HISS run on O vacancy with added N near the interface of orthorhombic Hf0.5Zr0.5O2(100) on amorphous SiO2, within orthorhombic-phase Hf0.5Zr0.5O2 at a distance of 0.3 Å from interface 1 (remark: one site in one model; shallow levels aren't counted; the passivant doesn't stay bonded at the defect; includes a wider rearrangement of the stack) finished: stable charge with the Fermi level at the VBM of orthorhombic Hf0.5Zr0.5O2 = 4 e, stable charge with the Fermi level at the CBM of orthorhombic Hf0.5Zr0.5O2 = -1 e